Calculated properties

Task: estimate the HSE06 result for the Be–vacancy complex (Be_B–v_B) in hexagonal BN (at the measured lattice, charge -1, spin 1/2, about C1 symmetry, nucleus: B with 3 N at 1.42 to 1.50 Å, 4.08 Å from the atom with the most spin) (remark: in a test radical the isotropic part was over 25% off the all-electron value).
Answer: isotropic ¹¹B hyperfine coupling a 9.05 MHz and axial ¹¹B hyperfine coupling b (A∥ = a + 2b) 1.42 MHz